Calculated properties

With our DFT code (PBE), we obtain for the cation-first AlP-on-SiGe heterojunction at a strain of −2% (remark: positive if it keeps its carrier in the second material) a VB offset of 1.56 eV and a conduction-band offset ΔEc of -0.249 eV.
Calculations on the cation-first CdSe-on-GaIn3As4 heterojunction at a strain of +0% with VASP (PBE) (remark: positive if it keeps its carrier in the second material) yield a VB offset of 0.886 eV and a conduction-band offset ΔEc of -0.144 eV.
Calculations on the AlGaAs2-on-GaAs stack (GaAs strain −0.4%, anion-first sequence) with VASP (LAK) (remark: positive if it keeps its carrier in the second material) yield a VB offset of 0.295 eV and a conduction-band offset ΔEc of 0.0738 eV.
Calculations on the cation-first Ga4PSb3-on-Ga3InAs4 heterojunction at a strain of +2.5% with our DFT code (PBE) (remark: positive if it keeps its carrier in the second material) yield a VB offset of -0.342 eV and a conduction-band offset ΔEc of 0.344 eV.
With VASP (LAK), we obtain for the cation-first GaInP2-on-GaAs heterojunction at a strain of −0.8% (remark: positive if it keeps its carrier in the second material) a VB offset of 0.422 eV and a conduction-band offset ΔEc of 0.0951 eV.
With our DFT code (PBE), we obtain for the cation-first AlGa3P4-on-SiGe heterojunction at a strain of −2% (remark: positive if it keeps its carrier in the second material) a VB offset of 1.22 eV and a conduction-band offset ΔEc of 0.140 eV.
With our DFT code (r²SCAN), we obtain for the cation-first AlIn3As2Sb2-on-InAs heterojunction at a strain of −1.2% (remark: positive if it keeps its carrier in the second material) a VB offset of -0.316 eV and a conduction-band offset ΔEc of 0.489 eV.
Calculations on the cation-first AlGaP2-on-GaInAs2 heterojunction at a strain of −1% with VASP (PBE) (remark: positive if it keeps its carrier in the second material) yield a VB offset of 0.389 eV and a conduction-band offset ΔEc of 0.522 eV.